Calculated properties

In experiments on AcF3 (LaF3 type, P-3c1), the density is 7.88 g/cm³ (X-ray diffraction).
Task: estimate the DFT (r2SCAN) result for actinium fluoride (AcF₃) (No. 59).
Answer: crystallographic density Dx 8.59 g/cm³, energy above the convex hull of competing phases 65 meV/atom and cohesive energy 6.05 eV/atom